At the HSE06 + Boltzmann transport with a constant mean free path level, Co$_{2}$PdTa$_{4}$Se$_{12}$ (C2/m) (r2SCAN cell and atomic positions, with c > a > b) (remark: the same calculation in r2SCAN missed its lab check; without dispersion, so weakly bound layers or chains may lie too far apart; its Fermi surface is small, so slight doping could change this greatly; this method found a gap on its coarse mesh, which may be false; may not be converged; so anisotropic that a polycrystal's value can lie far from the mean; numerically unsure, as it hardly conducts in one direction) shows an ordinary R$_{H}$ at 295 K (low-field limit, directional average, negative if electron-like) of -53.7 ×10⁻¹⁰ m³/C.